Calculated properties

the gas-phase dissociative electron attachment e⁻ + BMe2(iPr) → BMe2⁻ + iPr was studied in B2GP-PLYP-D3(BJ)//ωB97X-D3(BJ) (remark: not checked against measurements), where its thermodynamic threshold energy at 0 K equals 4.03 eV. Within r2SCAN + Boltzmann transport with a constant mean free path, BaAl$_2$Ge$_2$ in I4/mmm, no. 139 (r2SCAN structure) (remark: this method missed its lab check) is found to have an apparent Hall density at T = 295 K based on the magnitude of the average R$_H$ of 0.508 ×10²² cm⁻³ and a μ$_H$(295 K) per nm of mean free path of 2.27 cm²/Vs. Within HSE06, the point defect Mn$_\text{Si}$ in c-silicon (in its lowest form at each charge) is found to have a change in defect formation energy at -1.5% volumetric strain under hydrostatic deformation, charge state 0 of 50 meV, a change in defect formation energy at +1.5% volumetric strain under hydrostatic deformation, charge state 0 of -52 meV, a change in defect formation energy at -2% biaxial strain in the (001) plane, most favorable orientation, charge state 0 of -148 meV, a change in defect formation energy at +2% biaxial strain in the (001) plane, most favorable orientation, charge state 0 of -196 meV and a formation energy at -1% strain under [110] uniaxial stress relative to the unstrained crystal, charge state 0, energetically most favourable orientation of -28 meV. Zr(NMe2)4 adsorbed on TiN(111), with a full layer of O in the places of the next N (coverage 0.68 per nm², intact) was studied in r2SCAN+rVV10 (remark: not checked against measurements; partly dissociated, with a bond stretched by over 18%; an idealized termination; at best metastable, as a reacted form is lower in r2SCAN+rVV10; a bond of the surface opens), where its adsorption energy, defined as E(adsorbate/surface) − E(surface) − E(free adsorbate) equals -2.47 eV. the gas-phase dissociation IrCp(CO)(NMe3) → IrCp(NMe3) + CO was studied in ωB97M-V//ωB97X-D3(BJ) (remark: not checked against measurements; far from the other functionals), where its bond dissociation energy D_0 equals 2.71 eV. silicon oxidation by aqueous Br$_2$ in the cluster approximation (Si-Si bond of Si(SiH$_3$)$_2$(OH)-SiH$_3$) (3 further explicit waters, etchant at 1 mol/L, one-step oxidation) was studied in B3LYP-D4/C-PCM (remark: this method missed its lab check), where its free energy difference at 25 °C between the two points that fix the ωB97M-V barrier (upper minus lower) equals 57.1 kJ/mol. Within vdW-DF2, COS on the 0.25 ML fcc-O (2×2) precovered Ir(111) surface (coverage 0.98 per nm², intact) (remark: at best metastable, as a reacted form is lower in r2SCAN+rVV10) is found to have a closest bonding distance of adsorbate S to surface Ir of 2.37 Å. Within B2GP-PLYP-D3(BJ)//ωB97X-D3(BJ), gaseous LuH (name: lutetium monohydride) (remark: not checked against measurements) is found to have a vertical ionization energy of 6.62 eV and an adiabatic ionisation potential (AIP) of 6.61 eV. AlEt3 adsorbed on hydroxylated monoclinic HfO2(-111), with 2.3 terminal OH and 2.3 bridging OH per nm² (coverage 0.76 per nm², intact) was studied in ωB97M-V//r2SCAN+rVV10 (remark: not checked against measurements; counts from the monomer, though the vapour can be largely dimers; a bond of the surface opens), where its adsorption energy, defined as E(adsorbate/surface) − E(surface) − E(free adsorbate) equals -2.28 eV. Within r2SCAN+rVV10, a free-standing Hf$_{0.5}$Zr$_{0.5}$O$_2$ slab (parent phase: antipolar orthorhombic Pbca, orientation: (100), cation layers: 6) (indexed on a 10.0 × 5.2 × 5.1 Å cell, Hf and Zr in alternate planes, with 1 H2O taken up on each face per 27 Å² cell) (remark: not checked against measurements) is found to have a mean surface M–(μ_2-O) bond distance of 1.98 Å, an average Bader charge of 2-fold coordinated surface O of -1.23 e, a mean surface M–(μ_4-O) bond distance of 2.20 Å, an average Bader charge of 4-fold coordinated surface O of -1.36 e, an avg. M–OH bond length (surface OH, bound to 1 cation) of 2.04 Å and an average q$_{Bader}$ of surface OH bound to 1 cation of -0.67 e. the gas-phase reaction HfCp2Me2 + NH3 → HfCpMe2(NH2) + CpH was studied in r2SCAN-D4//PBE0-D3(BJ) (remark: not checked against measurements), where its ΔH$_{rxn}$ at 298 K equals 82.4 kJ/mol. Within r2SCAN+rVV10, AlMe2Cl adsorbed on β-Si3N4(0001) with 6.0 OH and 6.0 NH per nm² (coverage 0.67 per nm², intact) (remark: not checked against measurements; counts from the monomer, though the vapour can be largely dimers; the surface is metastable, as it has a lower form; a bond of the surface opens) is found to have an adsorption energy, defined as E(adsorbate/surface) − E(surface) − E(free adsorbate) of -1.60 eV. Within r2SCAN + Kubo-Greenwood on PBEsol geometries, a random distribution of interstitial nitrogen in rhodium metal in Fm$\bar{3}$m, no. 225 (2.9 per 100 lattice sites, atoms at rest, averaged over directions) (remark: not checked against measurements) is found to have a residual resistivity ρ$_0$ of 6.9 μΩ cm and a ρ$_{res}$/c (c = defect concentration) of 2.4 μΩ cm per % of sites. C adatom layer on RuAl(110) terminated by both Al and Ru atoms (1.01 nm² cell) was studied in optB88-vdW//rev-vdW-DF2 (remark: not checked against measurements), where its adlayer formation energy per adsorbate at 1.0/nm², with gaseous CH$_4$ and H$_2$ as reference states equals 1.30 eV, its adlayer formation energy per adsorbate at 3.9/nm², with gaseous CH$_4$ and H$_2$ as reference states equals 1.24 eV, its adlayer formation energy per adsorbate at 4.9/nm², with gaseous CH$_4$ and H$_2$ as reference states equals 1.51 eV, its adlayer formation energy per adsorbate at 5.9/nm², with gaseous CH$_4$ and H$_2$ as reference states equals 1.71 eV, its adlayer formation energy per adsorbate at 7.9/nm², with gaseous CH$_4$ and H$_2$ as reference states equals 1.94 eV and its adlayer formation energy per adsorbate at 8.9/nm², with gaseous CH$_4$ and H$_2$ as reference states equals 2.10 eV. An O atom (bonded to 4 In; 3.91 Å from the defect) at interstitial H (charge -1; as a hydroxyl; nearest metals In at 2.3 Å, In at 2.4 Å, In at 2.4 Å, In at 2.8 Å and In at 2.9 Å) in amorphous multicomponent oxide with In, Ga and Zn cations in a mole ratio of 3:1:2 was studied in r2SCAN (remark: such values missed their lab check; a learned potential made the glass; it may ionize in a larger cell; metals trap two of the electrons, and in HSE06 such forms are almost never as stable as charge +1), where its ¹⁷O NMR quadrupolar coupling parameter C_Q equals 2.30 MHz and its EFG asymmetry parameter η equals 0.66. Within ωB97X-D3(BJ), the transition state for HfCl$_4$ + cyclo[OSiH$_2$OSiH$_2$OSiH$_2$OSiH$_2$] → Hf(OSiH$_2$OSiH$_2$OSiH$_2$OSiH$_2$Cl)Cl$_3$ in the gas phase (singlet path; second reactant: a molecular model of a siloxane ring of four Si; surface modeled: silica) (remark: another of the model's groups binds in the highest saddle, which may lie too low) is found to have an unsigned imaginary frequency ν$_i$ of 106 cm^-1, a Hf–O distance for the extra bond between the two reactants of 2.31 Å, a MBO of the extra Hf–O bond between the two reactants of 0.31 and a q$_{Hirshfeld}$ (first reactant fragment) of 0.01 e.